Relaxed structures from a DFT study of interstitial H at the perfect basal screw dislocation in GaN (P63mc)

They can include metastable forms and reference structures, such as a clean host or a free molecule. Learned potentials proposed many of the starting structures, and made any amorphous part.

The defect in the dipole's cell (Ga288HN288, charge -1), relaxed in r2SCAN:
577
Lattice="16.6421 -15.5336 1.5917 16.5744 15.5336 -1.592 0 0 12.7345" pbc="T T T"
N 23.271 7.445 -0.71
Ga 10.37 8.062 -0.596
N 12.213 7.437 -0.461
Ga 21.435 8.092 -0.537
N 21.437 10.047 -0.503
Ga 12.218 10.655 -0.452
N 21.438 4.873 -0.449
Ga 12.219 5.49 -0.418
Ga 17.739 5.507 -0.354
N 17.736 7.459 -0.422
Ga 15.897 8.09 -0.4
N 15.902 10.039 -0.385
Ga 17.739 10.681 -0.393
N 15.901 4.864 -0.33
N 17.74 12.631 -0.31
Ga 15.902 13.266 -0.269
N 12.199 2.258 -0.201
N 17.726 2.277 -0.194
Ga 15.894 2.913 -0.18
Ga 17.775 0.329 0.043
N 15.936 -0.315 0.097
N 21.475 -0.327 0.119
Ga 12.235 0.314 0.159
N 3.862 2.275 0.218
Ga 29.76 2.916 0.227
Ga 15.935 -2.266 0.273
Ga 23.263 0.355 0.324
N 12.243 -2.92 0.372
Ga 21.478 -2.278 0.403
N 10.425 -0.326 0.364
N 26.049 2.237 0.398
Ga 10.412 -2.27 0.519
N 10.405 -5.499 0.642
Ga 7.608 2.901 0.569
N 7.611 4.848 0.625
Ga 26.058 5.49 0.621
Ga 23.308 -4.884 0.713
N 23.288 -2.946 0.746
Ga 6.702 -4.848 0.925
N 24.226 4.85 0.938
Ga 24.204 8.089 0.859
N 27.027 -5.53 0.999
N 6.69 -2.892 0.958
Ga 24.238 2.896 0.97
Ga 9.442 5.481 0.976
N 9.432 7.428 0.978
Ga 27.043 -2.298 1.15
Ga 20.502 5.51 1.14
N 20.499 7.463 1.065
Ga 13.133 8.082 1.139
N 13.141 10.028 1.146
Ga 20.505 10.682 1.105
Ga 4.855 -2.271 1.175
N 9.391 2.244 1.24
N 13.141 4.856 1.196
N 18.661 4.875 1.241
Ga 14.976 5.502 1.248
N 14.973 7.451 1.191
Ga 18.661 8.095 1.162
N 18.665 10.046 1.188
Ga 14.976 10.674 1.21
N 28.878 -2.934 1.255
Ga 6.643 0.35 1.32
N 20.469 2.276 1.3
N 14.981 12.623 1.307
Ga 18.661 13.269 1.289
N 27.115 -0.359 1.4
N 4.839 -0.32 1.398
N 14.959 2.269 1.423
Ga 13.129 2.909 1.38
Ga 18.646 2.922 1.376
N 32.556 -0.319 1.502
Ga 1.16 0.331 1.504
Ga 28.898 0.315 1.502
Ga 20.507 0.337 1.648
N 15.021 -13.26 1.749
N 18.68 -0.314 1.668
Ga 14.989 0.32 1.664
Ga 18.681 -12.611 1.764
N 13.166 -0.325 1.761
N 28.836 2.266 1.813
Ga 4.795 2.928 1.85
N 18.698 -10.661 1.919
Ga 15.019 -10.029 1.928
N 15.005 -2.911 1.879
Ga 13.17 -2.274 1.934
Ga 18.692 -2.265 1.879
Ga 9.443 0.315 1.949
N 13.187 -10.669 1.996
Ga 20.534 -10.021 2.008
N 15.012 -8.079 1.991
Ga 18.696 -7.437 2.009
N 18.697 -5.49 1.99
Ga 15.011 -4.859 1.98
N 20.525 -2.901 1.994
N 6.589 2.24 2.033
Ga 27.001 2.906 1.98
N 20.533 -8.076 2.104
Ga 13.17 -7.448 2.057
N 13.173 -5.499 2.064
Ga 20.538 -4.851 2.071
N 24.322 -0.322 2.112
N 9.467 -8.087 2.226
Ga 9.474 -4.856 2.245
N 9.462 -2.905 2.153
N 27.002 4.857 2.178
Ga 6.663 5.49 2.209
Ga 24.238 -7.458 2.333
N 24.247 -5.511 2.324
Ga 24.253 -2.254 2.323
N 7.636 -5.488 2.494
Ga 7.641 -2.257 2.539
Ga 23.269 5.503 2.529
N 23.267 7.458 2.467
Ga 26.082 -4.87 2.568
N 10.384 4.845 2.606
Ga 10.363 8.081 2.584
Ga 21.43 8.098 2.641
N 26.075 -2.926 2.688
N 23.193 2.252 2.653
N 21.424 4.887 2.732
N 12.204 7.445 2.722
N 21.436 10.051 2.679
Ga 12.205 10.669 2.729
N 3.923 -2.9 2.767
N 7.688 -0.314 2.756
Ga 10.374 2.903 2.83
Ga 12.215 5.496 2.766
Ga 17.73 5.512 2.825
N 17.733 7.462 2.759
Ga 15.894 8.093 2.783
N 15.9 10.042 2.797
Ga 17.738 10.682 2.789
Ga 29.784 -2.274 2.875
Ga 26.046 0.31 2.938
Ga 21.395 2.932 2.856
N 15.893 4.868 2.851
N 17.737 12.633 2.872
Ga 15.898 13.268 2.913
Ga 3.906 0.341 3.042
N 12.2 2.259 2.983
N 17.701 2.279 2.981
Ga 15.876 2.918 3
N 2.086 -0.315 3.069
N 29.809 -0.327 3.076
Ga 31.623 0.324 3.112
Ga 17.712 0.33 3.214
N 17.767 -13.257 3.338
N 15.892 -0.321 3.272
N 21.423 -0.314 3.295
Ga 12.236 0.314 3.342
Ga 15.935 -12.616 3.355
N 3.864 2.276 3.403
Ga 29.75 2.914 3.413
N 15.942 -10.666 3.509
Ga 17.776 -10.023 3.517
N 17.757 -2.909 3.474
Ga 15.924 -2.269 3.455
N 10.426 -0.325 3.547
Ga 23.225 0.373 3.455
N 21.463 -10.657 3.602
Ga 12.257 -10.033 3.609
N 17.773 -8.076 3.595
Ga 15.932 -7.442 3.583
N 15.932 -5.494 3.576
Ga 17.772 -4.855 3.57
N 12.245 -2.918 3.555
Ga 21.455 -2.265 3.593
N 26 2.26 3.552
N 12.243 -8.081 3.657
Ga 21.467 -7.44 3.71
N 21.471 -5.494 3.68
Ga 12.246 -4.865 3.661
Ga 10.413 -2.269 3.703
Ga 10.402 -7.446 3.801
N 10.406 -5.494 3.824
Ga 7.609 2.902 3.753
N 7.611 4.849 3.808
Ga 26.054 5.505 3.799
N 23.302 -8.093 3.902
Ga 23.306 -4.839 3.885
N 23.286 -2.889 3.893
Ga 24.202 8.092 4.042
Ga 6.702 -4.846 4.108
N 6.691 -2.89 4.141
Ga 24.196 2.951 4.117
N 24.22 4.896 4.102
N 27.011 -5.505 4.173
Ga 9.439 5.489 4.157
N 9.425 7.439 4.156
N 20.493 7.477 4.245
Ga 27.011 -2.261 4.322
Ga 20.484 5.529 4.318
Ga 13.131 8.088 4.321
Ga 18.655 8.101 4.345
N 13.137 10.036 4.323
Ga 20.503 10.683 4.288
N 28.849 -2.918 4.434
Ga 4.856 -2.27 4.358
N 9.392 2.244 4.424
N 13.14 4.857 4.378
N 18.646 4.884 4.421
Ga 14.974 5.505 4.433
N 14.972 7.455 4.374
N 18.662 10.051 4.37
Ga 14.972 10.678 4.391
N 27.025 -0.319 4.519
Ga 6.646 0.35 4.504
N 20.423 2.288 4.468
N 14.973 12.627 4.486
Ga 18.66 13.27 4.471
N 4.842 -0.319 4.582
N 14.958 2.271 4.612
Ga 13.128 2.91 4.566
Ga 18.612 2.933 4.553
N 32.548 -0.317 4.682
Ga 1.155 0.331 4.687
Ga 28.836 0.319 4.664
N 18.587 -0.323 4.821
Ga 20.393 0.342 4.778
N 15.013 -13.26 4.933
N 13.161 -0.325 4.949
Ga 14.983 0.321 4.855
Ga 18.684 -12.609 4.951
N 28.805 2.27 4.988
Ga 4.796 2.928 5.033
N 18.7 -10.659 5.105
Ga 15.017 -10.029 5.114
N 15.003 -2.911 5.066
Ga 13.168 -2.273 5.12
Ga 18.68 -2.267 5.059
Ga 9.446 0.316 5.134
Ga 26.966 2.907 5.146
N 13.184 -10.67 5.18
Ga 20.536 -10.015 5.193
N 15.01 -8.08 5.176
Ga 13.169 -7.447 5.242
Ga 18.695 -7.439 5.194
N 13.171 -5.498 5.249
N 18.693 -5.494 5.174
Ga 15.009 -4.859 5.165
N 20.511 -2.923 5.168
N 24.263 -0.286 5.212
N 6.591 2.24 5.217
N 20.536 -8.068 5.29
Ga 20.536 -4.858 5.253
N 9.464 -2.904 5.337
N 9.468 -8.075 5.406
Ga 9.474 -4.854 5.429
N 26.99 4.858 5.355
Ga 6.663 5.492 5.389
Ga 24.232 -7.433 5.516
N 24.236 -5.477 5.506
Ga 24.229 -2.214 5.506
N 7.635 -5.485 5.677
Ga 7.641 -2.257 5.723
N 23.159 2.37 5.729
Ga 23.259 5.51 5.71
N 23.262 7.466 5.65
Ga 26.075 -4.846 5.75
N 10.385 4.846 5.786
Ga 10.366 8.078 5.76
Ga 21.426 8.101 5.826
N 3.923 -2.898 5.949
N 26.058 -2.897 5.868
N 7.69 -0.314 5.94
N 21.402 4.919 5.909
Ga 12.217 5.496 5.95
N 12.207 7.444 5.904
N 17.733 7.466 5.945
N 21.434 10.054 5.862
Ga 12.207 10.674 5.91
Ga 29.773 -2.268 6.05
Ga 10.375 2.904 6.013
Ga 21.358 2.972 6.007
N 15.894 4.868 6.036
Ga 17.73 5.516 6.013
Ga 15.894 8.095 5.966
N 15.899 10.044 5.978
Ga 17.736 10.685 5.972
Ga 25.986 0.336 6.101
N 17.736 12.635 6.054
Ga 15.896 13.269 6.091
N 2.084 -0.314 6.249
N 29.781 -0.32 6.233
Ga 3.906 0.341 6.224
N 12.201 2.26 6.17
N 17.706 2.28 6.176
Ga 15.879 2.918 6.19
N 21.232 -0.35 6.346
Ga 31.604 0.325 6.285
Ga 17.714 0.328 6.412
Ga 23.019 0.472 6.448
N 17.762 -13.256 6.521
Ga 15.929 -12.616 6.538
N 15.892 -0.32 6.465
Ga 12.238 0.314 6.531
Ga 15.924 -2.268 6.642
N 3.863 2.275 6.585
Ga 29.732 2.912 6.589
N 15.939 -10.667 6.694
Ga 17.774 -10.023 6.702
N 12.245 -2.917 6.742
N 17.759 -2.906 6.664
N 10.428 -0.326 6.734
N 25.972 2.264 6.73
N 21.464 -10.657 6.784
Ga 12.248 -10.035 6.791
N 12.24 -8.082 6.84
N 17.771 -8.076 6.78
Ga 15.931 -7.442 6.768
N 15.932 -5.493 6.761
Ga 12.245 -4.865 6.846
Ga 17.772 -4.852 6.755
Ga 21.441 -2.246 6.759
Ga 21.471 -7.427 6.896
N 21.481 -5.475 6.869
Ga 10.413 -2.27 6.888
Ga 7.608 2.902 6.935
Ga 10.4 -7.444 6.987
N 10.405 -5.492 7.009
N 7.611 4.849 6.989
Ga 26.044 5.5 6.981
N 23.302 -8.091 7.079
Ga 23.315 -4.794 7.081
N 23.306 -2.817 7.123
Ga 24.198 8.084 7.23
N 27.017 -5.511 7.34
Ga 6.701 -4.847 7.293
N 6.691 -2.891 7.325
Ga 24.164 2.939 7.264
N 24.212 4.895 7.277
Ga 9.441 5.485 7.339
N 9.431 7.434 7.337
N 20.494 7.483 7.434
Ga 4.855 -2.271 7.542
Ga 27.007 -2.26 7.508
Ga 20.487 5.537 7.511
Ga 13.134 8.084 7.502
Ga 18.656 8.103 7.531
N 13.141 10.031 7.501
Ga 20.504 10.681 7.474
N 28.853 -2.912 7.614
N 9.391 2.244 7.606
N 13.144 4.854 7.561
N 18.652 4.883 7.607
Ga 14.978 5.503 7.619
N 14.975 7.453 7.558
N 18.661 10.053 7.554
Ga 14.975 10.677 7.574
N 27.001 -0.312 7.685
Ga 6.645 0.35 7.688
N 20.458 2.294 7.658
Ga 18.636 2.93 7.743
N 14.981 12.626 7.668
Ga 18.659 13.269 7.654
N 4.841 -0.32 7.765
Ga 28.829 0.319 7.833
N 14.965 2.271 7.802
Ga 13.133 2.908 7.752
N 32.543 -0.316 7.852
Ga 1.152 0.33 7.864
N 18.615 -0.317 8.025
Ga 20.431 0.332 7.956
N 14.999 -13.259 8.113
Ga 18.682 -12.61 8.133
N 13.17 -0.324 8.138
Ga 14.995 0.321 8.052
Ga 18.689 -2.262 8.247
N 28.795 2.268 8.169
Ga 4.795 2.927 8.216
N 18.699 -10.661 8.288
Ga 15.011 -10.03 8.296
N 15.006 -2.909 8.255
Ga 13.17 -2.273 8.307
Ga 9.445 0.315 8.318
Ga 26.949 2.899 8.331
N 13.176 -10.672 8.362
Ga 20.535 -10.018 8.373
N 15.008 -8.08 8.36
Ga 13.167 -7.449 8.426
Ga 18.696 -7.435 8.377
N 13.172 -5.499 8.433
N 18.697 -5.487 8.358
Ga 15.01 -4.858 8.351
Ga 20.539 -4.843 8.439
N 20.524 -2.9 8.363
N 6.59 2.24 8.399
N 20.534 -8.073 8.467
N 9.462 -2.906 8.522
N 26.981 4.851 8.538
N 9.466 -8.078 8.59
Ga 9.472 -4.858 8.615
Ga 6.663 5.488 8.571
Ga 24.236 -7.445 8.691
N 24.248 -5.493 8.681
Ga 24.314 -2.267 8.83
Ga 23.119 0.489 8.787
N 23.269 7.443 8.842
N 7.633 -5.49 8.862
Ga 26.101 -4.887 8.937
Ga 7.641 -2.258 8.907
Ga 23.278 5.473 8.911
Ga 10.373 8.058 8.947
N 23.226 2.434 8.977
N 10.386 4.844 8.97
Ga 21.435 8.091 9.015
N 21.436 10.047 9.048
N 26.136 -2.967 9.069
N 3.922 -2.899 9.133
N 7.689 -0.314 9.124
N 21.413 4.914 9.095
Ga 12.221 5.49 9.133
N 12.215 7.435 9.088
N 17.737 7.462 9.13
Ga 12.22 10.66 9.096
Ga 29.781 -2.27 9.231
Ga 10.375 2.901 9.195
Ga 21.396 2.966 9.207
N 15.901 4.866 9.221
Ga 17.739 5.51 9.201
Ga 15.897 8.091 9.151
N 15.901 10.041 9.162
Ga 17.738 10.683 9.157
N 17.738 12.633 9.239
Ga 15.898 13.267 9.277
N 24.536 -0.499 9.377
N 2.081 -0.315 9.429
N 29.795 -0.32 9.402
Ga 3.903 0.34 9.406
Ga 26.179 0.314 9.418
N 12.201 2.259 9.353
N 17.726 2.281 9.367
Ga 15.895 2.915 9.377
Ga 31.615 0.325 9.459
N 21.43 -0.298 9.552
Ga 17.758 0.332 9.618
N 17.759 -13.257 9.701
Ga 15.925 -12.616 9.715
N 15.924 -0.315 9.66
Ga 12.239 0.314 9.715
Ga 15.932 -2.265 9.829
N 3.862 2.275 9.768
Ga 29.737 2.913 9.766
N 15.938 -10.667 9.874
Ga 17.773 -10.023 9.884
N 15.936 -5.491 9.944
Ga 17.776 -4.847 9.94
N 12.245 -2.919 9.925
N 17.768 -2.898 9.854
Ga 21.501 -2.232 9.938
N 10.428 -0.326 9.917
N 21.463 -10.658 9.967
Ga 12.24 -10.039 9.974
N 12.238 -8.085 10.024
N 17.773 -8.074 9.962
Ga 15.933 -7.441 9.95
N 21.464 -5.505 10.049
Ga 12.244 -4.867 10.03
N 26.043 2.253 9.96
Ga 21.462 -7.447 10.077
Ga 10.413 -2.271 10.072
Ga 7.607 2.9 10.118
Ga 10.397 -7.452 10.172
N 10.404 -5.497 10.194
N 7.61 4.848 10.174
Ga 26.046 5.478 10.176
N 23.302 -8.096 10.26
Ga 23.304 -4.88 10.265
N 23.29 -2.955 10.331
Ga 24.203 8.081 10.412
N 27.034 -5.538 10.535
Ga 6.701 -4.849 10.477
N 6.69 -2.893 10.509
Ga 24.217 2.842 10.523
N 24.224 4.838 10.497
Ga 9.443 5.477 10.526
N 9.436 7.424 10.527
N 20.499 7.469 10.623
Ga 4.854 -2.272 10.726
Ga 27.051 -2.284 10.705
N 13.145 4.853 10.747
Ga 20.503 5.518 10.702
N 14.977 7.449 10.743
Ga 13.136 8.078 10.688
Ga 18.661 8.097 10.715
N 13.146 10.023 10.692
N 18.664 10.048 10.738
Ga 20.505 10.679 10.657
N 28.888 -2.932 10.805
N 9.39 2.243 10.789
N 20.496 2.291 10.849
N 18.665 4.875 10.795
Ga 14.981 5.5 10.802
Ga 14.979 10.673 10.76
Ga 18.66 13.268 10.839
N 4.838 -0.32 10.948
Ga 6.643 0.349 10.871
Ga 13.134 2.907 10.934
Ga 18.664 2.92 10.932
N 14.991 12.621 10.857
H 24.436 -0.322 10.991
N 27.159 -0.345 10.96
N 32.544 -0.316 11.036
Ga 1.154 0.329 11.048
N 14.966 2.27 10.982
Ga 28.926 0.321 11.05
N 18.726 -0.3 11.217
Ga 14.999 0.321 11.231
Ga 20.592 0.346 11.151
N 15.003 -13.26 11.292
Ga 18.68 -12.611 11.314
N 13.174 -0.324 11.32
N 15.007 -2.909 11.436
Ga 18.711 -2.251 11.427
N 28.843 2.27 11.366
Ga 4.794 2.925 11.4
N 13.177 -10.671 11.541
N 18.697 -10.663 11.47
Ga 15.012 -10.03 11.477
N 15.01 -8.08 11.542
N 18.702 -5.485 11.541
Ga 15.011 -4.858 11.533
N 20.541 -2.889 11.537
Ga 13.171 -2.274 11.489
Ga 9.442 0.315 11.5
Ga 27.002 2.902 11.533
Ga 20.534 -10.024 11.558
Ga 13.168 -7.449 11.607
Ga 18.697 -7.434 11.56
N 13.173 -5.5 11.615
Ga 20.544 -4.841 11.616
N 6.589 2.24 11.583
N 20.532 -8.08 11.654
N 9.461 -2.907 11.705
N 27.001 4.852 11.732
N 9.467 -8.093 11.777
Ga 9.472 -4.858 11.798
Ga 6.662 5.484 11.758
Ga 24.24 -7.467 11.881
N 24.256 -5.522 11.875
Ga 24.296 -2.387 11.942
N 7.635 -5.493 12.046
N 24.537 -0.493 12.031
Ga 26.109 -4.912 12.12
Ga 7.64 -2.258 12.09
Ga 23.284 5.484 12.087
N 26.133 -2.987 12.248
N 23.234 2.206 12.234
N 10.386 4.842 12.156
N 3.922 -2.901 12.317
N 7.687 -0.314 12.307
Ga 29.795 -2.277 12.425
Ga 10.374 2.9 12.379
Ga 21.433 2.914 12.409
N 2.081 -0.315 12.615
N 29.834 -0.33 12.627
Ga 3.903 0.34 12.591
Ga 26.198 0.285 12.582
Ga 31.641 0.325 12.662
N 17.761 -13.258 12.885
Ga 15.928 -12.617 12.898
N 17.772 -2.899 13.026
N 15.939 -10.667 13.056
Ga 17.774 -10.023 13.066
N 17.773 -8.075 13.144
Ga 15.934 -7.441 13.132
N 15.937 -5.492 13.126
Ga 17.777 -4.848 13.12
N 21.462 -10.661 13.152
Ga 12.254 -10.036 13.159
N 12.243 -8.083 13.208
N 21.465 -5.499 13.232
Ga 12.244 -4.867 13.211
Ga 21.462 -7.446 13.26
N 23.3 -8.1 13.45
Ga 10.399 -7.453 13.352
